DFT results

[HSE06] ceria (CeO2), Cl_O (remark: this charge state isn't settled): distance from the Cl atom to its nearest neighbour, Ce (charge +1) = 2.63 Å, displacement of the Cl atom from the lattice site (charge +1) = 0.00 Å, distance from the Cl atom to its nearest neighbour, Ce (charge 0) = 2.61 Å, displacement of the Cl atom from the lattice site (charge 0) = 0.07 Å